First-principles data

Crystal & Case & Functional & Remark & Log10 of the binding constant at 25 °C \\
\hline
the aqueous equilibrium [Ru(H2O)6]²⁺ + C2O4²⁻ ⇌ [Ru(C2O4)(H2O)4] + 2 H2O & ligand, in any protonation state: oxalate & LC-ωPBE-D3(BJ)/SMD//B3LYP-D4 with no outer waters & the same calculation in ωB97M-V/SMD missed its lab check; the method's mean absolute error on like measurements is 8.8 log units & 15.7 \\